DFT results

DFT-LDA gives a V_{Si}⁰ center (site 1 of 3) in SiGe in P3m1, #156 (under +1.5% of biaxial strain in the (0001) plane ({111} on the underlying cubic axes), 24-atom cell) a calculated E_LUMO − E_HOMO of 0.000 eV.

vdW-DF-cx gives a neutral F interstitial in Ga3AsN2 in Cmc21 (36-atom cell, from the pure elements) (remark: doubtful: it includes the strain energy of another functional's geometry) an E_form of -1.00 eV.